DFT results

When a Zn dopant on a Sn site in rutile SnO2 (charge +1, spin 3/2, about Cs symmetry, nucleus: Zn with 3 O at 1.94 to 1.95 Å, part of the defect, 2.36 Å from the atom with the most spin) is calculated with PBEsol on HSE06 geometries (remark: a lower, rearranged state exists; not a gapped ground state in this method), the CQ(⁶⁷Zn) is 18.1 MHz and the spin-up minus spin-down electron count in the atom's Voronoi cell is 0.055 electrons.
When N vacancy close to the GaN(0001)/Al2SiO5 interface (1.5 Å into the GaN from interface 1, the Ga face, (0001), of GaN against Al2SiO5) is calculated with r2SCAN (remark: one site in one model; shallow levels aren't counted; the defect moves or rebonds away from this site; includes a wider rearrangement of the stack), the thermodynamically stable charge state for EF at the GaN valence band maximum is 3 e and the stable defect charge state at EF = EC of GaN is 1 e.
We ran r²SCAN+rVV10//rev-vdW-DF2 on NH3* → NH2* + H* on Ir(111) precovered with 1.9 hfac nm⁻² (1.61 nm² cell, hfac: hexafluoroacetylacetonate) (remark: not checked against measurements; the layer rearranges into a higher form than its reference, and a lower one may exist) and found that its reaction energy at infinite separation of the adsorbed species is 0.32 eV.
We ran PBE0-D3(BJ)/SMD//B3LYP-D4 on the reaction Sn(CH3)(OH)2-OSn(OH)2CH3 + H3PO4 (aqueous Sn–O cleavage, tin-oxo resist cluster model) (3 further explicit waters, etchant at 1 mol/L, an alternative to the lowest path found, a path on which the metal first binds the new group) (remark: this method missed its lab check; rough, as a constrained structure stands in for a saddle; the metal has fewer neighbors than in many solids, so may react far more easily than its film; the metal may hold too few waters; ωB97M-V's barriers on metals are below measured ones; forms with a further bridge, which can be much lower, were left out) and found that its free energy of activation ΔG_act (25 °C, max. rise from reactants or any prior minimum) is 24.3 kJ/mol.